Calculated properties

Calculations on O vacancy with added H near the amorphous Al2O3/amorphous In3GaZn2O8 interface (0.4 Å into the amorphous In3GaZn2O8 from interface 1) with DFT-HSE06 (remark: one site in one model; a lower structure may be missing; the passivant doesn't stay bonded at the defect; its depth differs with its charge; not checked against measurements) yield a binding energy relative to interstitial H 5.3 Å into amorphous In3GaZn2O8, bound positive, Fermi level at the amorphous In3GaZn2O8 valence band edge of -0.84 eV, a hydrogen binding energy with respect to interstitial H 5.3 Å into amorphous In3GaZn2O8 (positive = bound), Fermi level in the middle of the amorphous In3GaZn2O8 band gap of -0.84 eV and a hydrogen binding energy with respect to interstitial H 5.3 Å into amorphous In3GaZn2O8 (positive = bound), Fermi level at the conduction-band minimum of amorphous In3GaZn2O8 of -0.84 eV.